DFT results

Pb2Rb2Se6U (#12) was studied in HSE, where its computed band gap Eg equals 1.71 eV. BiTi4S8 (F-43m) was studied in HSE, where its computed band gap Eg equals 0.91 eV.